Task: estimate the AM05 result for a neutral Ti-on-Zr antisite (site 1 of 2) in Zr4Ti3N7 (space group P-1) (28-atom cell).
Answer: density of electronic states g(E) within roughly 0.4 eV on either side of the Fermi level 0.403 states/eV per atom

Task: estimate the HSEsol result for Ba-site La (La_Ba) in CuCa₂SrBa (space group P2/m) (1 in every 6 substituted).
Answer: density of electronic states g(E) within roughly 0.4 eV on either side of the Fermi level 0.854 states/eV per atom

Task: estimate the r²SCAN+D3(BJ)-ATM result for Cu₄Sr₂GeP₃ (space group P4̄m2).
Answer: density of electronic states g(E) within roughly 0.4 eV on either side of the Fermi level 0.286 states/eV per atom

Q: What does SCAN give for Pd-site Ag (Ag_Pd) (site 3 of 3) in Pd₈SbP₂ (space group C2/m) (x_Ag = 12.5%)?
A: The density of electronic states g(E) within roughly 0.4 eV on either side of the Fermi level is 0.361 states/eV per atom.